Simulation summary

| compound | space group | method | formation energy [eV/atom] |
|---|---|---|---|
| hexagonal gold iridium oxide (AuIrO$_{2}$) | P6$_{3}$/mmc, #194 | N12 | -0.23 |